1. Mg at the coincidence heterointerface formed by Ta-terminated trigonal Ta2N(0001) and Cu(111), lowest-energy site, one solute atom per 0.72 nm², 13:9 surface unit cell match, twist angle 13.9°, Ta2N strain -1.2% and -1.2%: r2SCAN (remark: an idealized interface, with no sites tried inside the Ta2N) solute-to-nearest-Cu distance for the Mg solute 2.58 Å, Bader charge of the Mg solute 1.59 e, magnesium solute atomic volume from Voronoi analysis 12.6 Å³